Simulation summary

At the PBEsol (partly with r²SCAN force constants) + T-matrix level, Ti_C in 4H-silicon carbide (4H crystal, +2 charged defect, Ti relaxes away from the C h-site, interstitial-like with an adjacent vacancy) (remark: not checked against measurements; the defect's scattering is probably a little low; a weak resonance can come from the cell's size; from a small supercell, whose images affect the defect strongly) shows a ν_res for phonon scattering of 4.5 THz.